{"compound": "Cu segregated at the Σ9 (221)[1-10] symmetric tilt grain boundary in bcc Mo", "system": "replacing the most tightly squeezed molybdenum atom, one solute atom for every 0.89 nm²", "method": "r2SCAN", "remark": "this method missed its lab check", "E_seg relative to a substitutional site in bulk Mo (negative if bound) [eV]": -1.52}